Calculated properties

formula; symmetry; case; theory; result
NaCaSiO3(OH); P2_1; H-site vacancy; r2SCAN with HSE06 band edges; "number of unpaired spins in charge state +1 0.00; number of unpaired spins in charge state 0 1; number of unpaired spins in charge state -1 0.00"
Sr2CuO2Br; R-3m; N dopant on an O site, growth conditions most conducive to defect formation; r2SCAN with HSE06 band edges; "formation energy at the VBM for charge state +1 2.54 eV; formation energy at the VBM for charge state 0 3.59 eV; formation energy at the VBM for charge state -1 5.97 eV"
zincite (zinc oxide); -; S-Zn pair (S_O–Zn_i); PBE0; binding energy Eb (> 0 is attractive) for S_O (q = 0) + Zn_i (q = +2) -> (S_O-Zn_i) (q = +2) 0.24 eV
Ba3Ti2S7; I4/mmm; (001) surface, ending in S over Ba, from the bulk band edges; r²SCAN; ionisation energy 3.97 eV
InSb2S4Cl; C2/m; (10-1) facet, SCl-terminated, with Sb beneath, from the bulk band edges; r2SCAN+rVV10; ionisation energy 6.02 eV
YCo3; R-3m; (0001) facet, Co-terminated, with Y beneath and, on the other side, Y-terminated, with 3 Co beneath; r²SCAN; "mean surface excess energy per unit area 1.59 J/m^2; isotropic part of the mean tensile surface stress 3.0 N/m"
Mn2HfS4; P4_122; Hf_Mn + Mn_Hf antisite pair, charge: 0; r²SCAN; E_f (close antisite pair) 0.31 eV
γ′-TiCo3; -; (110) facet, terminated by a half-occupied layer of Co, with TiCo beneath; r²SCAN; surface energy σ 2.73 J/m^2
BaLaAgSe2S; Cmcm; interstitial H; HSE; "(1+/1−) charge transition level above the VBM 1.60 eV; (1+/1−) charge transition level below the CBM 0.71 eV"
α-alumina; R-3c; C-N pair (C_Al–N_O); HSE; "binding energy Eb (> 0 is attractive) for C_Al (q = +1) + N_O (q = -1) -> (C_Al-N_O) (q = 0) 2.96 eV; binding energy Eb (> 0 is attractive) for C_Al (q = -1) + N_O (q = -1) -> (C_Al-N_O) (q = -2) 1.93 eV"
CuRu2O6; P42/mnm; (101) surface, ending in O over RuO; r²SCAN; mean of the two principal surface stresses (tension positive) -1.4 N/m
Ga4As3P; P-43m; Ga vacancy; r2SCAN with HSE06 band edges; "no-phonon line energy for electron trapping by the defect in charge state -2 0.87 eV; reorganisation energy λ for electron capture by a centre of charge -2 0.18 eV; average vibrational quantum for electron capture by a centre of charge -2 21 meV; lower bound on the electron–phonon coupling strength (Huang–Rhys S) for electron capture at defect charge -2 8.6; classical CC-diagram barrier to nonradiative electron trapping by a defect of charge -2 0.65 eV; emission peak energy for radiative electron capture in charge state -2 0.69 eV"